Q: What does DFT (r2SCAN) give for NbLa2O4 in R-3m?
A: The crystal density is 6.42 g/cm³, the energy above the convex hull of competing phases is 158 meV atom⁻¹, the atomisation energy per atom is 6.81 eV per atom and the density of states at the Fermi level is 0.07 per eV per atom.

Task: estimate the DFT (r2SCAN) result for Nb3ZrLaCa3O12 in Pc.
Answer: crystal density 5.34 g/cm³, energy above the convex hull of competing phases 106 meV atom⁻¹, atomisation energy per atom 6.64 eV per atom and density of states at the Fermi level 0.09 per eV per atom